1. an extra La atom in amorphous WO3, Fermi level at mid-gap: DD-PBE0 on r²SCAN geometries (remark: not checked against measurements; a learned potential made the glass) most stable charge state 3 e